## the reaction SiH2CH3* → SiHCH3* + H* on Ni(111)
harmonic transition-state theory on optB88-vdW//rev-vdW-DF2 results
remark: the same calculation in rev-vdW-DF2 missed its lab check on barriers
log10 of the forward rate constant in s⁻¹ (200 °C): 13.0
log10 of the forward rate constant in s⁻¹ (300 °C): 13.0
log10 of the forward rate constant in s⁻¹ (400 °C): 13.1
log10 of the backward rate constant in s⁻¹ (300 °C, per site at unit coverages): 10.3

## amorphous InZnO_x (In/Zn = 1/3), O atom (bonded to 1 In and 3 Zn at 1.97 to 2.21 Å), no defects, quench #1
LAK on r2SCAN geometries results
remark: such values missed their lab check; a learned potential made the glass
quadrupole coupling C_Q of ¹⁷O: 2.87 MHz

## CpH adsorbed on Ru(10-11)
optB88-vdW//rev-vdW-DF2 results
remark: the same calculation in rev-vdW-DF2 missed its lab check on binding energies; some starts fell apart, so it may be short-lived
harmonic free energy of adsorption at 10 Pa (200 °C): -1.18 eV
harmonic free energy of adsorption at 10 Pa (300 °C): -0.89 eV
harmonic free energy of adsorption at 10 Pa (400 °C): -0.60 eV

## CH3C(C)CH2 adsorbed on the Si-terminated TaSi2(10-12) surface
r2SCAN+rVV10//rev-vdW-DF2 results
remark: the same calculation in rev-vdW-DF2 missed its lab check; the surface itself rearranges
formation energy (against CH4(g) and H2(g)): 3.40 eV

## monoclinic ZrO2 (P21/c), interstitial Ar
r2SCAN results
Bader charge of the Ar atom (defect charge +2): -0.04 e
Bader charge of the Ar atom (defect charge 0): -0.06 e
Bader charge of the Ar atom (defect charge -1): -0.10 e

## pseudomorphic Au/Ru(0001)
PBEsol results
remark: the same calculation in r2SCAN+rVV10 missed its lab check on wetting
energy per atom to add monolayer 1 from the unstrained bulk metal (negative if it wets): -0.45 eV
energy per atom to add monolayer 2 from the unstrained bulk metal: 0.04 eV
energy per atom to add monolayer 3 from the unstrained bulk metal: 0.14 eV
change in surface energy from the first monolayer, against the bulk metal: -1.16 J/m²
binding energy per atom of the first monolayer against free atoms (positive if bound): 4.19 eV
energy per atom to bury the first monolayer under the substrate's top layer: 1.52 eV

## the reaction Al(CH3)2ClF* → Al(CH3)2Cl* + F* on Al/Ir-terminated IrAl(110)
harmonic transition-state theory on RPBE//rev-vdW-DF2 results
log10 of the forward rate constant in s⁻¹ (200 °C): 2.8
log10 of the forward rate constant in s⁻¹ (300 °C): 4.6
log10 of the forward rate constant in s⁻¹ (400 °C): 6.0
log10 of the backward rate constant in s⁻¹ (300 °C, per site at unit coverages): 4.6

## (110) face of silicon capped with hydrogen atoms, reaction SiCl2(g) + H* → SiHCl2* (insertion in a surface bond) at a surface Si atom, periodic surface cell, 1.25 nm²
transition-state theory on ωB97M-V//r2SCAN+rVV10 with a CCSD(T) cluster correction results
remark: not checked against measurements
log10 of the rate constant of crossing the barrier in s⁻¹ (from the adsorbed state, 800 °C): 8.9
log10 of the rate constant of crossing the barrier in s⁻¹ (from the adsorbed state, 1000 °C): 9.4

## fluorinated α-Al2O3(0001), with 5.1 terminal F and 5.1 bridging F per nm²
HSE06 ΔSCF on r2SCAN+rVV10 geometries results
remark: its lab check passed, but had no case like this
core-level O 1s binding energy (interior line, about 6 Å deep, from the vacuum level, calibrated to one measured line): 539.51 eV

## [Ta(C2H4NO2)(OH)4] in aqueous solution, octahedral, singlet, ligand bound by 1 O on N and 1 carbonyl O, protonated at amide N; ligand, in any protonation state: acetohydroxamate
ωB97M-V/SMD//B3LYP-D4 with 12 explicit outer waters results
total intrinsic atomic orbital charge on the outer waters: 0.03 e

## pristine Mo(110), reaction Hf(NMe2)4 → Hf(NMe2)3* + NMe2* (Hf(NMe2)4 = tetrakis(dimethylamido)hafnium) at a full inhibitor layer of (dimethylamino)trimethylsilane (bound by SiMe3(NMe2) → SiC5H14N* + ½ H2; 2.0 per nm²), A = 1.54 nm², P = 10 Pa
transition-state theory on optB88-vdW//r2SCAN+rVV10 results
remark: not checked against measurements; the inhibitors move aside, over an unknown barrier; with estimated vibrations
log10 of the rate constant of the reaction from the adsorbed state in s⁻¹ (250 °C): -4.7

## MoF6 on W(110) bearing a (2×1) half layer of O at threefold sites, 0.88 intact molecules per nm²
rev-vdW-DF2 results
remark: at best metastable, as a reacted form is lower in r2SCAN+rVV10
shortest bond from adsorbate F to surface W: 2.16 Å

## low-density a-InGaZnO4 (ρ = 5.24 g/cm³), O atom (neighbours Ga at 1.81 Å (which has 4 O), Zn at 1.93 Å (4 O), Zn at 1.95 Å (4 O)), no defects, quench #5
HSE06 ΔSCF on r2SCAN geometries results
remark: not checked against measurements; a learned potential made the glass
core-level O 1s binding-energy shift (relative to its element's mean in the defect-free film): -0.65 eV

## β-ZrF4(100), ligand transfer F* + Si(CH3)4 → CH3* + SiF(CH3)3, which hands CH3 to a top Zr atom (originally bonded to 6 F), 1.54 nm² cell
RPBE//r2SCAN+rVV10 results
remark: r2SCAN+rVV10 missed its lab check on barriers; a lower path may exist
activation barrier (from the adsorbed state): 1.72 eV
transition-state energy (relative to the separated reactants): 2.21 eV
reverse barrier (from the adsorbed products): 1.07 eV
overall barrier (largest rise from any state to a later one, desorption included): 2.21 eV

## amorphous indium gallium zinc oxide with an atomic ratio of In:Ga:Zn = 1:1:2, O atom (neighbours Zn at 1.92 Å (which has 4 O), Zn at 2.01 Å (3 O), Zn at 2.07 Å (4 O), Zn at 2.14 Å (4 O); 2.5 Å from the defect) at an O vacancy holding one H (charge +1; as H on metal; the missing O was bonded to 1 In and 3 Zn; nearest metals Zn at 1.8 Å, In at 2.1 Å, Zn at 2.3 Å, Zn at 2.5 Å and Zn at 3.6 Å)
r2SCAN results
remark: such values missed their lab check; a learned potential made the glass; the sign means little, as η is near 1
quadrupole coupling C_Q of ¹⁷O: 1.75 MHz
field-gradient asymmetry η: 0.94

## H2 as a molecular interstitial in an amorphous oxide with cation composition In:Ga = 3:1, mean over near-void sites
r2SCAN + transition-state theory results
remark: a learned potential made the glass; not checked against measurements
log10 of the lowest-barrier hop's rate per second (charge 0, from H2 to one H on metal and a hydroxyl, at 100 °C): 5.8
log10 of the lowest-barrier hop's rate per second (charge 0, from H2 to one H on metal and a hydroxyl, at 250 °C): 7.7
log10 of the lowest-barrier hop's rate per second (charge 0, from H2 to one H on metal and a hydroxyl, at 400 °C): 8.8

## Pb_S in free-standing monolayer 2H-WS2
dielectric-dependent range-separated hybrid r2SCAN results
remark: such values missed their lab check
transition level above valence band (+2/+1): -0.22 eV
transition level below conduction band (+2/+1): 3.14 eV
transition level relative to the vacuum level (+2/+1): -6.65 eV
transition level above valence band (+1/0): 0.78 eV
transition level below conduction band (+1/0): 2.15 eV
transition level relative to the vacuum level (+1/0): -5.65 eV

## single Mo adatom on monolayer h-BN
r2SCAN+rVV10 results
remark: this method missed its lab check on metal adatoms
adsorption energy from the free atom (negative if bound): -0.247 eV

## Cl-decorated O vacancy near the interface of amorphous SiO2 on amorphous InGaZnO4, depth in a-InGaZnO4 = 2.2 Å, relative to interface 1
HSE06 results
remark: one site in one model
net spin moment (charge state +1): 0.00 μB
length of the Cl atom's shortest bond, to Zn (charge state +1): 2.426 Å
intrinsic atomic orbital (IAO) charge of the Cl atom (charge state +1): -0.30 e

## one Zr atom on free-standing graphene with a divacancy whose 4 rim atoms are replaced by N and O in turn, at the transition state for passing through
r2SCAN+rVV10 results
remark: the spin state depends on the k-mesh
Hirshfeld moment of Zr: 1.10 μB
net spin moment: 2 μB

## dissociation of adsorbed SiH4 into adsorbed SiH3 and H on Ni/Si-terminated NiSi(010) (b < a < c setting)
RPBE//rev-vdW-DF2 results
remark: not checked against measurements; a pose with a barely broken bond is lower
reaction energy (each species adsorbed separately): -0.51 eV

## the gas-phase reaction HF + Si(OCH3)(OSiH3)3 → CH3OH + SiF(OSiH3)3, second reactant: a molecular model of a methoxy group; surface modeled: silica
ωB97X-D3(BJ) results
reaction entropy at 298 K and 1 bar: 7.1 J/(mol K)
zero-point contribution to the reaction enthalpy: 6.3 kJ/mol

## hydrogen interstitial (H_i) in amorphous In-Zn oxide with In:Zn = 5:1, mean over O[2In+2Zn] environments
r2SCAN results
remark: a learned potential made the glass; not checked against measurements
energy relative to the average O site (charge +1): 0.02 eV

## OsLu3 (#62), r2SCAN-optimized geometry with lattice parameters c < a < b
HSE06 + Boltzmann transport with a constant mean free path results
remark: the same calculation in r2SCAN missed its lab check
ordinary weak-field Hall coefficient at 295 K (negative if electron-like) (field along a): -5.70 ×10⁻¹⁰ m³/C
ordinary weak-field Hall coefficient at 295 K (negative if electron-like) (field along b): -15.9 ×10⁻¹⁰ m³/C
ordinary weak-field Hall coefficient at 295 K (negative if electron-like) (field along c): -5.15 ×10⁻¹⁰ m³/C
ordinary weak-field Hall coefficient at 295 K (negative if electron-like) (averaged over directions): -8.93 ×10⁻¹⁰ m³/C

## SiFBr⁻ formation by electron attachment to gas-phase SiOFBr with loss of a neutral oxygen atom
r2SCAN-D4//ωB97X-D3(BJ) results
remark: not checked against measurements
thermochemical threshold energy at 0 K: 4.47 eV

## overall reaction TiCl4(g) + 8 SiHCl3(g) = TiSi2(s) + 4 SiCl4(g) + 2 SiCl2(g) + 8 HCl(g)
ωB97M(2) with measured sublimation enthalpies and rev-vdW-DF2's formation energy of the solid results
remark: the same calculation in ωB97M-V missed its lab check
reaction enthalpy at 298 K: 8.53 eV

## cubic Y2O3, O_i center, charge 0, atom: O with 1 O at 1.48 Å and 3 Y at 2.21 to 2.43 Å, part of the defect
r2SCAN results
Bader charge of O (ground state): -0.73 e
change in the Bader charge of O (from the perfect crystal): 0.74 e

## a-SiO2 (4.1 OH/nm²), reaction C2H3O2* + NH3 → AcOH + NH2* at a full inhibitor layer of acetic acid (bound by AcOH + OH* → C2H3O2* + H2O; 3.4 per nm²), simulation cell cross-section 1.45 nm²
optB88-vdW//r2SCAN+rVV10 results
remark: r2SCAN+rVV10 missed its lab check on layers' densities and losses; a higher saddle may lie on the way; one patch of a glass that a learned potential made; the slab has a lower form
activation barrier (from the adsorbed state): 0.88 eV
transition-state energy (relative to the separated reactants): 0.28 eV

## reaction HfOI2(g) → HfOI(g) + I(g)
r2SCAN-D4//ωB97X-D3(BJ) results
remark: not checked against measurements
bond dissociation energy at 0 K: 3.59 eV

## gas-phase fragmentation of the BiF⁻ anion to Bi⁻ and atomic F
ωB97M-V//ωB97X-D3(BJ) results
remark: not checked against measurements
dissociation energy at 0 K: 4.28 eV

## cubic diamond (C), Sb_C center, +1 charge state, 1 × 10²⁰ defects per cm³, excluding phonon scattering by free carriers
PBEsol (partly with r2SCAN force constants) + T-matrix and Boltzmann transport results
remark: the same calculation in r2SCAN missed its lab check on dopants that give free carriers; from a small supercell, whose images affect the defect strongly
reduction of the lattice thermal conductivity at 300 K: 80 %
added thermal resistivity at 300 K: 1.7 m K/kW

## gas-phase dissociative ionization e⁻ + Rh(acac)(C4H6) → Rh(acac)⁺ + 1,3-C4H6 + 2 e⁻, acac: acetylacetonato, ligand: butadiene
B2GP-PLYP-D3(BJ)//ωB97X-D3(BJ) results
remark: not checked against measurements
thermochemical threshold energy at 0 K: 10.42 eV